Formula & Space group & Functional & Remark & Result \\
\hline
NaYTiO4 & Pbcm & DD-r²SCANH with spin-orbit coupling & - & calculated band-gap energy 5.23 eV \\
TiTa3Cu2 & P4mm & r2SCAN & - & density ρ 12.62 g cm⁻³; atomisation energy per atom 6.04 eV per atom; DOS at the Fermi level 0.805 per eV per atom \\
B2 CaPd & - & r²SCAN+rVV10 & - & density ρ 5.76 g cm⁻³; decomposition energy ΔEd (compound minus competing phases) -5 meV/atom; atomisation energy per atom 3.97 eV per atom; DOS at the Fermi level 0.32 per eV per atom \\
(100) Re2RuOs2 surface & No. 40 & PET-MAD, on structures that it relaxed and DFT didn't & on (100), nearest to Re & dissociative adsorption barrier of gas-phase N2 (MLIP, on MLIP-relaxed structures) 0.55 eV; energy barrier for N2(ads) dissociation from a machine learning force field (MLFF), with structures optimised by the same model 1.04 eV; transition-state energy ETS for dissociative adsorption of N2 (ML force field for both relaxation and energies) 0.55 eV \\
Ba2AlTaO6 & No. 225 & r2SCAN & - & self-trapping energy for holes 0.33 eV; STH level depth 1.40 eV \\
YAl2Si2 & No. 164 & r2SCAN & - & density ρ 3.30 g cm⁻³; decomposition energy ΔEd (compound minus competing phases) -12 meV/atom; atomisation energy per atom 4.54 eV per atom; DOS at the Fermi level 0.31 per eV per atom \\
CoMnFe2N4 & No. 121 & r2SCAN & - & density ρ 5.54 g cm⁻³; decomposition energy ΔEd (compound minus competing phases) 93 meV/atom; atomisation energy per atom 4.70 eV per atom; DOS at the Fermi level 0.34 per eV per atom \\
F–Y pair (3-fold coordinated F) in 2-nm-thick HfO2 on top of 1.4-nm-thick SiO2 with a dipole potential step of +0.2 V & - & HSE06 trap levels in a multiphonon trap-assisted tunnelling and Tsu-Esaki device model & - & log10(J_gate in A/cm2) -3.70 \\